First-principles data

r2SCAN run on Ta at the Σ3 (111)[1-10] STGB of Mo (bcc), solute coverage 1.45 atoms/nm² (remark: this method missed its lab check; the solute's site lies off the boundary plane) finished: segregation energy at the most favorable segregation site, referenced to the lowest-energy bulk Mo site (negative means segregation is favorable) = 0.02 eV